Crystal; Case; Method; Remark; Isotropic HFCC of ²⁹Si [MHz]; Anisotropic ²⁹Si hyperfine constant b (A∥ = a + 2b) [MHz]
4H-SiC; Pt-on-Si substitution (Pt_{Si}), 4H polytype, charge -2, spin 1, on the hexagonal site of Si, about C3v symmetry, nucleus: Si with 4 C at 1.80 to 1.90 Å, 3.1 Å from the atom with the most spin, mean of 3 alike; PBEsol on HSE06 geometries; "the ground state is unsure; a mean over unlike nuclei or directions; the isotropic part lacks core polarization"; -10.5; -0.59
Si; Sn–Ni complex (Sn_{Si}–Ni_{i}), charge +1, spin 1/2, about Cs symmetry, nucleus: Si with 1 Ni at 2.26 Å and 4 Si at 2.34 to 2.47 Å, 2.26 Å from the atom with the most spin; HSE06 hybrid DFT; "sensitive to the k-mesh; the isotropic part lacks core polarization"; -10.7; -11.8